DFT results

We ran DFT (r2SCAN) on Ba3In11 in Immm and found that its spectral width of the indefinite-permittivity range is 0.00 eV and its average interband dielectric loss factor ε″ over the 800–2500 nm band is 44.